Compound; Symmetry; Case; Method; Remark; Result; experimental value
orthorhombic SnBa; No. 63; -; r2SCAN + spin-orbit coupling; The undoped crystal's own electrons and holes change the coefficient by 10 μV/K or more up to 10²⁰ per cm³ at 300 K, up to 10²⁰ at 600 K and up to 10²¹ at 900 K, and the second set's often at heavier doping and lower temperature too. Those values, of which some even have their sign reversed, hang on the overlap, and on giving electrons and holes the same relaxation time. r2SCAN can close a real gap. HSE06 gives these bands no gap; "intrinsic Saa(300 K) 4 μV K⁻¹; intrinsic Saa(600 K) 16 μV K⁻¹; intrinsic Saa(900 K) 28 μV K⁻¹; Seebeck coefficient along b at zero doping and T = 300 K -56 μV K⁻¹; Seebeck coefficient along b at zero doping and T = 600 K -115 μV K⁻¹; Seebeck coefficient along b at zero doping and T = 900 K -150 μV K⁻¹"; -
rhombohedral GaZnAsS; No. 160; -; r²SCAN; -; effective LO phonon energy ħω_LO 38 meV; -
α-calcium nitride; -; -; r²SCAN; -; "mean on-site interatomic force constant (IFC) for Ca 125 N/m; mean on-site interatomic force constant (IFC) for N 112 N/m"; -
DyCd2; P6/mmm; -; r²SCAN; -; "critical temperature Tc (Coulomb pseudopotential μ* = 0.10, 4f moments excluded) 2.3 K; critical temperature Tc (Coulomb pseudopotential μ* = 0.16, 4f moments excluded) 1.1 K"; -
Sr8CaP6; R-3; -; r2SCAN + spin-orbit coupling; The undoped crystal's own electrons and holes change the coefficient by 10 μV/K or more up to 10¹⁸ per cm³ at 900 K, and the second set's often at heavier doping and lower temperature too. Those values hang on the gap, and on giving electrons and holes the same relaxation time. r2SCAN usually makes a gap too narrow. HSE06 gives these bands a gap of 1.23 eV; "600 K thermoelectric power (TEP) without doping -85 μV K⁻¹; 900 K thermoelectric power (TEP) without doping -98 μV K⁻¹"; -
rhombohedral Sc2ZnGeO6; No. 146; -; r²SCAN; -; elastic constant C15 -0.1 GPa; -
Na2PbO2; Pbcn; -; r²SCAN; -; "average phonon frequency of the Na atoms 192 cm^-1; average phonon frequency of the Pb atoms 94 cm^-1; average phonon frequency of the O atoms 352 cm^-1"; -
pyrite-type stannic oxide; -; 300 K; r²SCAN; -; "lattice heat conductivity 20 W m-1 K-1; lattice thermal conductivity without isotope scattering 21 W m-1 K-1; polycrystalline lattice thermal conductivity (100 nm grain size) 11 W m-1 K-1; lattice thermal diffusivity (D_lat) 7.2 mm²/s; volumetric heat capacity at constant volume 2.78 MJ/(m³ K); heat-capacity-weighted anharmonic phonon linewidth as a percentage of frequency 1.0"; SnO2 (P42/mnm): thermal conductivity 0.295 W/(cm K) (ceramic, 314.6 K, 98 wt% SnO2, bulk density 6.62 g/cm3)
PdSb2S4; P21/c; -; HSE06 + spin-orbit coupling; -; thermoelectric power of the undoped crystal at 900 K with density-of-states scattering 703 μV K⁻¹; -
LiNbO2; R3m; -; r²SCAN; -; "NN Li–O separation 2.08 Å; NN Nb–O separation 2.13 Å"; -
NbCrSi; P-62m; -; r²SCAN; -; "vibrational Helmholtz energy A_vib at 50 K 47 meV per atom; vibrational Helmholtz energy A_vib at 100 K 46 meV per atom; vibrational Helmholtz energy A_vib at 200 K 35 meV per atom; vibrational Helmholtz energy A_vib at 298 K 14 meV per atom; vibrational Helmholtz energy A_vib at 600 K -88 meV per atom; vibrational Helmholtz energy A_vib at 1000 K -282 meV per atom"; -
alpha-AgF2; Pbca; at 300 K; r²SCAN; -; "κL along a 3.7 W m-1 K-1; b-direction phonon thermal conductivity kph 4.5 W m-1 K-1; lattice thermal conductivity along [001] 1.3 W m-1 K-1"; -
SrY2O4; Cmcm; holes; r2SCAN + spin-orbit coupling; -; "maximum PF/τ at room temperature 14 ×10¹⁰ W/(m K² s); maximum PF/τ at 600 K 28 ×10¹⁰ W/(m K² s); maximum PF/τ at 900 K 34 ×10¹⁰ W/(m K² s)"; -
Sr2LaNbO6; P21/c; electrons; r2SCAN + spin-orbit coupling; -; peak τ-scaled power factor σS²/τ at room temperature under the constraint abs(S) ≥ 100 μV K⁻¹ 17 ×10¹⁰ W/(m K² s); -
tetragonal SnCd2GeAs4; No. 82; -; HSE06 + spin-orbit coupling; -; "300 K thermoelectric power (TEP) without doping -496 μV K⁻¹; 600 K thermoelectric power (TEP) without doping -261 μV K⁻¹; 900 K thermoelectric power (TEP) without doping -173 μV K⁻¹"; -
trigonal Ta4Ca5O15; No. 164; electrons in the conduction band; HSE06 + spin-orbit coupling; -; "maximum PF/τ at room temperature 8.3 ×10¹⁰ W/(m K² s); maximum PF/τ at 600 K 25 ×10¹⁰ W/(m K² s); maximum PF/τ at 900 K 40 ×10¹⁰ W/(m K² s)"; -
tetragonal AlCuSiSe4; No. 82; -; r²SCAN; -; static dielectric constant 8.6; -
B2 cesium chloride; -; -; HSE; -; "electronic contribution to the dielectric constant 2.74; optical refractive index 1.66; double refraction 0.000; reflectance R (hν < Eg) 0.061; high-frequency polarizability α∞ 5.98 Å³ per formula unit"; electronic permittivity 2.6 (square of refractive index), refractive index 1.712 (at 300 nm)
orthorhombic Ga2Ba3N4; No. 52; -; r²SCAN; -; "RMS atomic displacement (N, a axis, 298 K) 0.110 Å; root-mean-square displacement of nitrogen atoms along b at 298 K 0.088 Å; square root of the c-axis mean-square displacement (MSD) of N at 298 K 0.108 Å"; -
cubic AlIrFeZr; No. 216; -; r²SCAN; -; "Froehlich coupling parameter of the electron polaron 0.132; e⁻ polaron binding energy 4.7 meV; Frohlich coupling strength for holes 0.118; hole-polaron binding energy Eb 4.2 meV; h⁺ polaron eff. mass 0.39 m_e; effective LO phonon energy ħω_LO 36 meV"; -
orthorhombic Ga4SrO7; No. 31; -; HSE; -; "electronic contribution to the dielectric constant 3.01; optical refractive index 1.74; double refraction 0.008; reflectance R (hν < Eg) 0.072; high-frequency polarizability α∞ 16.2 Å³ per formula unit"; -
orthorhombic lithium orthogermanate; No. 63; 300 K; r²SCAN; -; "ω at 50% κph accumulation 85 cm^-1; ω at 90% κph accumulation 238 cm^-1"; -
wolframite-type gallium tantalate; No. 13; -; r²SCAN; -; "CBM shift per unit temperature at room temperature excluding lattice expansion -0.18 meV/K; conduction band edge shift due to zero-point motion in a fixed cell -200 meV; CB edge energy shift ΔEc at room temperature excluding lattice expansion -226 meV"; -
monoclinic GeP7; No. 14; hole carriers; r2SCAN + spin-orbit coupling; The undoped crystal's own electrons and holes change the coefficient by 10 μV/K or more up to 10¹⁹ per cm³ at 900 K, and the second set's often at heavier doping and lower temperature too. Those values hang on the gap, and on giving electrons and holes the same relaxation time. r2SCAN usually makes a gap too narrow. HSE06 gives these bands a gap of 1.12 eV; "maximum PF/τ at room temperature 4.2 ×10¹⁰ W/(m K² s); maximum PF/τ at 600 K 12 ×10¹⁰ W/(m K² s); maximum PF/τ at 900 K 20 ×10¹⁰ W/(m K² s)"; -
monoclinic BeSiAsP; No. 9; -; HSE06 + spin-orbit coupling; -; intrinsic σ/τ at 900 K 0.00036 ×10¹⁸ per Ω m s; -
orthorhombic Mn2Ca3O7; No. 36; 300 K; r2SCAN+U; -; "size of cubic forces relative to harmonic forces in per cent for classical thermal motion 14; four-phonon percentage of the total scattering rate of heat-carrying phonons 10; percentage contribution of tunneling to thermal conductivity 16"; -
Na2UTeO7; Ama2; -; r²SCAN; signs depend on the cell's orientation; "piezoelectric charge constant (d15) -6.0 pC/N; piezoelectric charge constant (d24) -1.3 pC/N; piezoelectric charge constant (d31) -1.0 pC/N; piezoelectric charge constant (d32) -0.1 pC/N; piezoelectric charge constant (d33) -4.0 pC/N"; -
tetragonal ScAgBa2O4; No. 123; hole carriers; HSE06 + spin-orbit coupling; -; "S (900 K, doping 1e+18 cm⁻³) 807 μV K⁻¹; S (900 K, doping 1e+19 cm⁻³) 609 μV K⁻¹; S (900 K, doping 1e+20 cm⁻³) 414 μV K⁻¹; S (900 K, doping 1e+21 cm⁻³) 233 μV K⁻¹"; -
triclinic GaInZnSe3S; No. 1; -; r2SCAN+rVV10 and r2SCAN; signs depend on the cell's orientation; "e31 0.04 C/m2; e32 -0.07 C/m2; e33 -0.01 C/m2; e34 0.02 C/m2; e35 0.01 C/m2; e36 0.23 C/m2"; -
tetragonal AlIn2Sb3; No. 119; electrons in the conduction band; HSE06 + spin-orbit coupling; -; "S (300 K, doping 1e+18 cm⁻³) -135 μV K⁻¹; S (300 K, doping 1e+19 cm⁻³) -51 μV K⁻¹; S (300 K, doping 1e+20 cm⁻³) -83 μV K⁻¹"; -
monoclinic In3SbS6; No. 11; -; r2SCAN+rVV10; -; "NN In–S separation 2.48 Å; NN Sb–S separation 2.52 Å"; -
triclinic Ta2Mg2O7; No. 2; 600 K; r²SCAN; -; "median MFP of heat-carrying phonons 3.4 nm; median phonon group velocity (heat-carrying modes) 2.7 km s⁻¹; median relaxation time of heat-carrying phonons 1.6 ps"; -